DFT (PBEsol) gives CuSn2Te3 (Immm) (+2.4% uniaxial strain along [100]) a N(E) within ~0.2 eV of EF of 0.390 states/eV per atom, a strain energy Es of 2.668 meV atom⁻¹ and an axial stress under uniaxial loading (tensile positive) of 1.315 GPa.